Calculated properties

formula & space group & case & functional & remark & result \\
\hline
BaCu2Se2 & Pnma & Gd on Cu's site, site 4c at 0.06 0.25 0.89, in the growth that favours it most & r²SCAN with HSE06 band edges & further charges may be stable & ΔE$_{f}$(q = +2) with the Fermi energy at the VBM 2.75 eV; ΔE$_{f}$(q = +1) with the Fermi energy at the VBM 4.39 eV; ΔE$_{f}$(q = 0) with the Fermi energy at the VBM 6.07 eV \\
Ca3VN3 & Cmcm & V vacancy & r²SCAN with HSE06 band edges & - & (+3/+2) thermodynamic transition level above the valence band edge 0.41 eV; (+3/+2) thermodynamic transition level below the conduction band edge 1.47 eV \\
V$_{0.75}$Sc$_{0.25}$B$_{2}$ & P6/mmm, No. 191 & random substitutional alloy & r2SCAN & - & mean separation between nearest-neighbor vanadium and boron atoms 2.34 Å; mean separation between nearest-neighbor scandium and boron atoms 2.37 Å \\
Ba$_{2}$TiNbO$_{6}$(110) slab & Fm$\bar{3}$m, No. 225 & outermost layer a half layer of O, subsurface Ba$_{2}$TiNbO$_{2}$ & r2SCAN & - & O surface-atom displacement along the outward normal, referenced to the slab center -0.12 Å \\
MgZnSe$_{2}$ & I$\bar{4}$2d, No. 122 & Mg-site Al (AlMg) & HSE06 & - & (+1/0) thermodynamic transition level above the valence band edge 3.02 eV; donor ionization energy (+1/0) 0.04 eV \\
Ag2GaBO4 & I-4 & Sr on Ag's site, site 2a at 0 0 0, in equilibrium with the phases into which the crystal would decompose & r²SCAN with HSE06 band edges & further charges may be stable & formation energy for E$_{F}$ in the middle of the band gap 1.46 eV \\
MnCo$_{5}$Al$_{6}$(010) slab & Cmmm, No. 65 & outermost layer Co$_{2}$Al$_{2}$, subsurface MnCoAl$_{2}$ & r2SCAN & - & local moment on the cobalt atoms nearest the surface 1.25 μB; local moment on the manganese atoms nearest the surface 3.27 μB \\
HgCdS2 & Pmn21 & S vacancy, site 2a at 0 0.08 0.62, in the growth that favours it most & r²SCAN+rVV10 with HSE06 band edges & further charges may be stable & formation energy for E$_{F}$ in the middle of the band gap 0.99 eV \\